Computed values

When Na4Ho3YSe8 in R-3m, No. 166 is calculated with r2SCAN+rVV10 shifted to the HSE06 gap (remark: 4f levels left out), the theoretical onset above band gap is 0.97 eV, the onset of direct absorption at 10 per μm is 3.68 eV, the direct absorption at 589 nm is 0.00 per μm and the efficiency of an ideal solar cell 0.5 μm thick by direct absorption is 0.6 %.